Compound & Symmetry & System & Functional & Remark & Result \\
\hline
low quartz (SiO$_{2}$) & - & As incorporated on the Si sublattice neighboring F incorporated on the O sublattice, charge -1, spin 1/2, about C1 symmetry, nucleus: As with 3 O at 1.83 to 2.04 Å, part of the defect and with the most spin & DD-PBE0 on HSE06 geometries & this charge is never the stable one; the isotropic part lacks core polarization & isotropic hyperfine coupling to arsenic-75 290 MHz; ⁷⁵As anisotropic hyperfine constant b (A∥ = a + 2b) 300 MHz \\
monoclinic HfO$_{2}$ & P2$_{1}$/c & N incorporated on the O sublattice neighboring H at an interstitial site, charge +1, spin 1/2, on the O site with 3 Hf at a mean 2.08 Å, about C1 symmetry, nucleus: O with 3 Hf at 2.05 to 2.16 Å, 2.5 Å from the atom with the most spin & PBEsol on HSE06 geometries & this charge is never the stable one; the sign means little, as η is near 1 & nuclear quadrupole coupling constant of ¹⁷O 1.25 MHz \\
Si & - & substitutional Mn atom, spin magnetic moments of 4 and 5 μB in charge states -1 and -2, respectively & HSE & such energies were too low in their lab check & vertical emission energy for radiative electron capture at charge state -1 0.05 eV; Franck-Condon photoionization energy for electron release from charge -2 0.25 eV; classical (Franck-Condon) emission energy for radiative hole capture at charge -2 0.89 eV; vertical excitation energy from the VBM to the defect level, initial charge state -1 1.09 eV \\
the reaction Ir(MeCp)(chd)(g) + 9/2 CH3CH(CH3)OH(g) → Ir(s) + 9/2 CH3C(CH3)O(g) + 6 C2H4(g) & - & chd: 1,3-cyclohexadiene & ωB97M-V with measured sublimation enthalpies & this method missed its lab check & heat of reaction at 298 K (ΔH) 3.64 eV \\
H2 adsorbed on Al-terminated RuAl(100) precovered with 1.9 tmm per nm² & - & 1.07 nm² cell, tmm: trimethylenemethane & rev-vdW-DF2 & - & H-H bond length of the adsorbed species 0.75 Å \\
Hf–O scission in HfO$_{2}$ by NH$_{2}$OH(aq) (attacking atom: O, cluster model: Hf(OH)$_{3}$-OHf(OH)$_{3}$) & - & 3 additional explicit waters, etchant concentration 1 mol/L, via initial coordination of the entering group to the metal & ωB97M-V/C-PCM//B3LYP-D4 & this method missed its lab check; the metal has fewer neighbors than in many solids, so may react far more easily than its film; the metal may hold too few waters; ωB97M-V's barriers on metals are below measured ones; forms with a further bridge, which can be much lower, were left out & Gibbs free energy barrier at 25 °C (largest rise from the reactants or any preceding minimum, including off-path minima) 93.8 kJ mol⁻¹; base-10 logarithm of the per-bond Eyring rate in s⁻¹ at 25 °C and an etchant concentration of 1 mol L⁻¹ -3.6 \\
pristine molybdenum (110) substrate & - & Cl atom (bonded to Al, and to 2 Mo of the surface) of intact adsorbed AlCl3, adsorbate coverage of 0.89 per nm² & r2SCAN+rVV10 & at best metastable, as a reacted form is lower & Cl-Al bond distance 2.41 Å; min. Cl-Mo bond length (to surface) 2.58 Å; distance from Cl to the farthest surface Mo atom bonded to it 2.66 Å; height above the topmost non-hydrogen atom of the adsorbate-free surface 2.3 Å \\
Rh(C2H5)Cl2 adsorbed on Rh(111) & - & - & RPBE//rev-vdW-DF2 & the same calculation in rev-vdW-DF2 missed its lab check & E$_{form}$ using solid Rh and CH$_{4}$, HCl and H$_{2}$ gases as references 1.39 eV \\
beta-Si$_{3}$N$_{4}$ & - & B incorporated on the Si sublattice, charge 0, spin 1/2, about Cs symmetry, nucleus: Si with 4 N at 1.72 to 1.81 Å, 1.81 Å from the atom with the most spin, mean of 2 alike & HSE & - & atomic spin population (Voronoi partitioning) 0.001 electrons; atomic s spin population ρ$_{s}$ (PAW sphere) -0.003 electrons; local p-channel spin population (PAW-sphere projection) -0.007 electrons; d-orbital spin population in the atom's PAW sphere 0.005 electrons \\
Sn substituting for Si at the (011) twin boundary in C54 TiSi$_{2}$ & - & 0.88 solute atoms per nm², with a the shortest axis and c the longest & PBEsol + Landauer transport & the same calculation in r2SCAN missed its lab check on pure metals' clean boundaries; may not be converged & RA_doped − RA_clean 0.032 fΩ m²; specific resistance (resistance × area) 0.815 fΩ m²; average reflection probability R 33.3 %; Landauer conductance per unit area 0.4079 ×10¹⁵ S/m² \\
borophosphosilicate glass with three B and two P to 14 Si (modelled as Si28B6P4O75) & - & reaction P-O + H2 → P-H + H-O of one molecule with one P-O bond, at one 1.58 Å bond picked for a low transition state, with the attacked P bonded to 4 O, and the leaving O to 1 P and 1 Si at an angle of 122° to the bond & r2SCAN on r2SCAN+rVV10 geometries & the same calculation in r2SCAN+rVV10 missed its lab check on reaction energies; the glass is a bond-switching model; includes a settling of the glass itself & E(product) − E(empty glass) − E(free molecule) 0.10 eV \\
gaseous IrCl & - & name: iridium monochloride & ωB97M-V//ωB97X-D3(BJ) & not checked against measurements & IE_ad 9.02 eV \\